Task: estimate the SevenNet-0 (machine-learned potential) result for the (010) surface of Ta2O5 (Pmmn) (19.5 Å film).
Answer: γ_surf 0.61 J/m2

Q: What does SevenNet-0 (machine-learned potential) give for a (001)-oriented B33 ZrNi surface (4.0 Å film)?
A: The γ_surf is 1.64 J/m2.

Q: What does DFT-PBE give for a (010)-oriented Ge2N2O surface (Cmc2_1, No. 36) (8.8 Å film)?
A: The γ_surf is 1.44 J/m2.

Q: What does MACE-MPA-0 (machine-learned potential) give for a (11-20)-oriented KTiSe2 surface (R3m, No. 160) (5.6 Å film)?
A: The γ_surf is 0.25 J/m2.

Q: What does DFT-PBE give for the (11-20) surface of NaSn2As2 (R-3m) (8.1 Å film)?
A: The γ_surf is 0.55 J/m2.

Task: estimate the PET-OMAD-S (machine-learned potential) result for a (110)-oriented Hf3TiCN3 surface (P4mm, No. 99) (4.5 Å film).
Answer: γ_surf 1.55 J/m2

Task: estimate the DFT-PBE result for a (100)-oriented TiMoSi2 surface (Pmn2_1, No. 31) (7.9 Å film).
Answer: γ_surf 1.92 J/m2

Q: What does PET-OMat-S (machine-learned potential) give for a (110)-oriented pyrite-type zinc diselenide surface (8.8 Å film)?
A: The γ_surf is 0.25 J/m2.